Calculated properties

## monoclinic HfO2 [P21/c], Rh on Hf's site, net spin 1 μB at charge -4 and 0 μB at charge -5
r2SCAN + one-dimensional multiphonon theory with HSE06 coupling results
remark: one charge is never the lowest (negative U); the repulsion is overstated; such values missed their lab check badly, and real capture can be far faster
direct multiphonon capture cross-section at 300 K (electron capture at charge -4): 2e-24 cm²